amorphous Ga-Zn-O with Ga:Zn = 1:2, interstitial H (charge 0; as H on metal; nearest metals Zn at 1.8 Å, Zn at 2.3 Å, Zn at 2.4 Å, Ga at 2.7 Å and Ga at 2.8 Å) by HSE06 (remark: not checked against measurements; a learned potential made the glass; the structure isn't a minimum in HSE06) -> energy relative to the mean of the two neighbouring charge states (positive if this form is never stable, counting only the hydride at -1) 1.91 eV
amorphous InGaZnO$_4$ cooled from the melt at 270 K/ps, O vacancy with one H 3.0 Å away (charge 0; as H on metal; the missing O was bonded to 1 In, 1 Ga and 1 Zn; the metals nearest to the vacant site are Zn at 1.7 Å, In at 2.1 Å, Ga at 2.5 Å, Zn at 3.2 Å and Zn at 3.5 Å) by HSE06 (remark: not checked against measurements; a learned potential made the glass) -> energy relative to the mean of the two neighbouring charge states (positive if this form is never stable) 0.95 eV